Calculated properties

Ca₂GaHg(011) surface (space group Pmc2₁, no. 26)
functional: r2SCAN
ΔE_ads of undissociated NH₃ at the r²SCAN level: -0.84 eV